Calculated properties

Formula, System, Functional, Remark, "E(Ga site, bulk GaAs) − E(main interface site) [eV]", "ΔE vs. main interface site (Ga site, GaAs atomic layer 4) [eV]", Energy at the Ga site in the second atomic layer of GaAs relative to the main interface site [eV]
Zn in place of Ga at the interface of NiAl(001) on GaAs(001), 1.56×10¹⁴ per cm², HSE06, a nearly equal site gives another shift; a lone dopant may differ; an idealized interface; the same calculation in r2SCAN failed its lab check on Si and Ge, 0.78, 0.44, 0.00